[r²SCAN] cubic LiMgAg2 (Fm-3m): net magnetic moment = 0.00 μB/atom
[HSE] orthorhombic BaS2O3 (Pnma): net magnetic moment = 0.00 μB/atom
[r²SCAN] cubic Cs2MgBr4 (Fd-3m): net magnetic moment = 0.00 μB/atom
[r²SCAN] orthorhombic CaHgGeO4 (Cmcm): net magnetic moment = 0.00 μB/atom
[GGA-PBEsol] tetragonal Y2RhH2 (I4/mmm): net magnetic moment = 0.00 μB/atom
[r²SCAN+rVV10] tetragonal KBiS2 (P4122): net magnetic moment = 0.00 μB/atom
[r²SCAN+rVV10] orthorhombic CaSn2F6 (Cmc21): net magnetic moment = 0.00 μB/atom
[r²SCAN] InGeP (Imm2): net magnetic moment = 0.00 μB/atom
[r²SCAN+rVV10] cubic LiScPtSn (F-43m): net magnetic moment = 0.00 μB/atom
[r²SCAN+rVV10] LiCaN (F-43m): net magnetic moment = 0.00 μB/atom
[r²SCAN] hexagonal Mg2BeP2 (P63/mmc): net magnetic moment = 0.00 μB/atom
[r²SCAN+rVV10] cubic Rb2AgSbCl6: net magnetic moment = 0.00 μB/atom
[GGA-PBEsol] tetragonal Pd2CuH2 (I4/mmm): net magnetic moment = 0.00 μB/atom
[r²SCAN] trigonal CaTa2O6 (P-31m): net magnetic moment = 0.00 μB/atom
[r²SCAN] tetragonal Mo2Ru5BeB2 (P4/mbm): net magnetic moment = 0.00 μB/atom
[r²SCAN+rVV10] orthorhombic Ta3RhH (Ama2): net magnetic moment = 0.00 μB/atom
[r²SCAN+rVV10] hexagonal ThBeGe (P63/mmc): net magnetic moment = 0.00 μB/atom
[r²SCAN+rVV10] hexagonal SiC (P-6m2): net magnetic moment = 0.00 μB/atom
[r²SCAN] cubic ScZrCuZn (F-43m): net magnetic moment = 0.28 μB/atom
[r²SCAN] monoclinic Bi2HgSe2Cl4 (P21/c): net magnetic moment = 0.00 μB/atom
[GGA-PBE] YBeBr (P-3m1): net magnetic moment = 0.00 μB/atom
[HSE] CsSbO(OH)2 (P21/m): net magnetic moment = 0.00 μB/atom
[GGA-PBEsol] tetragonal ZrNbGa (I4/mmm): net magnetic moment = 0.00 μB/atom
[r²SCAN] cubic Li2BaPb (F-43m): net magnetic moment = 0.00 μB/atom